Simulation summary

Crystal	Space group	Method	Atomic volume [Å3/atom]
LiCuC₂	P4/mmm	HSE06	14.1
Rb₂KTlI₄	P2/m	SevenNet-0+D3(BJ) (machine-learned potential)	45.8